DFT results

## the aqueous cleavage of the Si-N bond of Si(NH2)2F-NHSiH3 (a cluster model of silicon nitride) by OH⁻, 1 further explicit water, etchant at 1 mol/L, associative path
B3LYP-D4/C-PCM results
remark: this method missed its lab check; with so few waters the separated reactants lie too high, so the etchant seems too reactive; ωB97M-V's Si-N barriers are far below those from measured etch rates
Gibbs free energy rise ΔG (25 °C, between the two barrier-defining points of ωB97M-V): 40.7 kJ/mol

## OH⁻ attack on a Ga(OH)2(H2O)-OGa(OH)2(H2O) cluster representing Ga2O3 with Ga–O bond rupture in aqueous medium, 3 further explicit waters, etchant at 1 mol/L, hydrolysis
B3LYP-D4/C-PCM results
remark: this method missed its lab check; the metal has fewer neighbors than in many solids, so may react far more easily than its film; the metal may hold too few waters; ωB97M-V's barriers on metals are below measured ones; forms with a further bridge, which can be much lower, were left out
Gibbs free energy rise ΔG (25 °C, between the two barrier-defining points of ωB97M-V): 31.6 kJ/mol

## Si-O hydrolysis step in acidic wet etching of SiO2 (modeled by the Si(OH)F2-OSi(OH)3 cluster) with aqueous H3O⁺, 3 further explicit waters, etchant at 1 mol/L, associative path
B3LYP-D4/C-PCM results
remark: this method missed its lab check; probably too high, as the hydronium must stay beside the bond
Gibbs free energy rise ΔG (25 °C, between the two barrier-defining points of ωB97M-V): 74.2 kJ/mol

## hydrolysis of the Sn–O bond in the SnO2 cluster model Sn(OH)3-OSn(OH)3 by H2O in aqueous solution, no further explicit waters, etchant at 1 mol/L, hydrolysis
B3LYP-D4/C-PCM results
remark: this method missed its lab check; the metal has fewer neighbors than in many solids, so may react far more easily than its film; the metal may hold too few waters; ωB97M-V's barriers on metals are below measured ones; forms with a further bridge, which can be much lower, were left out
Gibbs free energy rise ΔG (25 °C, between the two barrier-defining points of ωB97M-V): 33.6 kJ/mol

## silicon nitride wet-etch step in which two HF molecules cleave the Si-N bond of the model cluster Si(NH2)2F-NHSiH3 in water, 3 further explicit waters, etchant at 1 mol/L, its parts already together, associative path
B3LYP-D4/C-PCM results
remark: this method missed its lab check; probably overstates the barrier, as another protonated group would leave first; ωB97M-V's Si-N barriers are far below those from measured etch rates
Gibbs free energy rise ΔG (25 °C, between the two barrier-defining points of ωB97M-V): 48.5 kJ/mol

## aqueous cleavage of the In-O bond of [In(OH)3-OSi(OH)3]⁻ (a cluster model of a silicate of In) by acid hydrolysis with H3O⁺, 3 further explicit waters, etchant at 1 mol/L, hydrolysis
B3LYP-D4/C-PCM results
remark: this method missed its lab check; the metal has fewer neighbors than in many solids, so may react far more easily than its film; the metal may hold too few waters; ωB97M-V's barriers on metals are below measured ones; forms with a further bridge, which can be much lower, were left out
Gibbs free energy rise ΔG (25 °C, between the two barrier-defining points of ωB97M-V): 34.2 kJ/mol

## aqueous cleavage of the Si-Si bond of SiH(OH)-SiH2 in the ring SiH(OH)(SiH2)3 (a cluster model of amorphous silicon) by F⁻, 3 further explicit waters, etchant at 1 mol/L, associative path
B3LYP-D4/C-PCM results
remark: this method missed its lab check
Gibbs free energy rise ΔG (25 °C, between the two barrier-defining points of ωB97M-V): 51.3 kJ/mol